We ran rev-vdW-DF2 on ZrTi2AgN (P4/mmm) and found that its electronic DOS in a window of about ±0.4 eV centered on the Fermi energy is 0.826 states/eV per atom.

We ran rev-vdW-DF2 on FeCoNi4 (Pmm2) and found that its electronic DOS in a window of about ±0.4 eV centered on the Fermi energy is 1.177 states/eV per atom, its spin polarization near EF is -55.93 % and its largest local spin magnetic moment μ_spin is 2.613 Bohr magnetons.

We ran HISS+SOC on ordered ScNbSn0.5Ge0.5 (Imma, no. 74) and found that its electronic DOS in a window of about ±0.4 eV centered on the Fermi energy is 0.626 states/eV per atom.

We ran N12 on HfW4Se10 (P-3m1, no. 164) and found that its electronic DOS in a window of about ±0.4 eV centered on the Fermi energy is 0.461 states/eV per atom.

When CaY2Pt3 (P4/mmm, no. 123) is calculated with r²SCAN, the electronic DOS in a window of about ±0.4 eV centered on the Fermi energy is 0.445 states/eV per atom and the largest normal-mode wavenumber at the simulation cell's Brillouin-zone center is 215.7 1/cm.

We ran PBEsol+SOC on GdGaAl3 (Fmm2) and found that its electronic DOS in a window of about ±0.4 eV centered on the Fermi energy is 0.810 states/eV per atom, its largest local spin magnetic moment μ_spin is 6.692 Bohr magnetons and its maximum absolute local orbital moment is 0.135 Bohr magnetons.

When SrCo2Al9 (P6/mmm) is calculated with rMS-RPBEl, the electronic DOS in a window of about ±0.4 eV centered on the Fermi energy is 0.199 states/eV per atom.

We ran optB88-vdW on W3TaSi8 (P4/mmm, no. 123) and found that its electronic DOS in a window of about ±0.4 eV centered on the Fermi energy is 0.184 states/eV per atom.